First-principles data

At the SG4 level, a Cd dopant on a Ga site (Cd_Ga) (site 1 of 2) in AgAuGa2Se4 [I-4, No. 82] (1 in 10) shows a substitution energy E_sub of 0.70 eV. At the LDA level, a Ge dopant on a Si site (Ge_Si) (site 2 of 3) in SiC [C2, No. 5] (1 in 15) (remark: doubtful: it includes the strain energy of another functional's geometry) shows a substitution energy E_sub of 0.86 eV. At the PET-OMAD-S (machine-learned potential) level, a N dopant on a B site (N_B) in SrPt2B [P3_212, No. 153] (1 in 9) shows a substitution energy E_sub of 1.59 eV. According to r²SCAN+SOC, a Sb dopant on an As site (Sb_As) (site 2 of 2) in Y8GeAs4S3 [R-3m, No. 166] (1 in 8) (remark: doubtful: it includes the strain energy of another functional's geometry) has a substitution energy E_sub of 1.32 eV. At the MACE-MPA-0 (machine-learned potential) level, an As dopant on a P site (As_P) in hexagonal Cu3P (1 in 6) shows a substitution energy E_sub of 0.39 eV. According to HSE06, a Nb dopant on a Hf site (Nb_Hf) (13-fold site) in Hf4RhZn [P4/mmm, No. 123] (1 in 16) has a substitution energy E_sub of 0.60 eV. At the SevenNet-0 (machine-learned potential) level, a Si dopant on a P site (Si_P) in AgZnPO4 [I-4, No. 82] (1 in 5) shows a substitution energy E_sub of 0.14 eV. At the HSE06 level, a Pb dopant on an Al site (Pb_Al) in Rh3Al [P4/mbm, No. 127] (1 in 8) (remark: doubtful: it includes the strain energy of another functional's geometry) shows a substitution energy E_sub of 2.63 eV. According to PET-MAD-S 1.6 (machine-learned potential), a Pd dopant on a Pt site (Pd_Pt) (site 1 of 4) in Pt2Cu [P3m1, No. 156] (1 in 24) has a substitution energy E_sub of 0.06 eV. According to optPBE-vdW, a Sn dopant on a W site (Sn_W) in MnWN2 [P6_3/mmc, No. 194] (1 in 8) (remark: doubtful: it includes the strain energy of another functional's geometry) has a substitution energy E_sub of 4.86 eV. According to r²SCAN+rVV10, a Ga dopant on a Si site (Ga_Si) (site 2 of 2) in ZrTiPt2Si2 [P-4m2, No. 115] (1 in 8) has a substitution energy E_sub of 0.69 eV. According to PBEsol, Br substituting for O (site 3 of 4) in Zn3Ta2O8 [C2/c] (1 in 16) has a substitution energy E_sub of 4.70 eV. At the r2SCAN level, an As dopant on a Ge site (As_Ge) (site 1 of 2) in SrGe2 [R-3m, No. 166] (1 in 16) shows a substitution energy E_sub of -0.16 eV. According to MACE-MPA-0 (machine-learned potential), S substituting for Te in Rb4HfTe4 [I-42m] (1 in 16) has a substitution energy E_sub of -0.59 eV. At the TM level, an Os dopant on a Fe site (Os_Fe) in FePd5Au2 [I4/mmm, No. 139] (1 in 4) (remark: doubtful: it includes the strain energy of another functional's geometry) shows a substitution energy E_sub of 1.77 eV. According to PBEsol, a Sn dopant on an Al site (Sn_Al) in MnFe2Al [I4/mmm, No. 139] (1 in 8) has a substitution energy E_sub of 1.48 eV.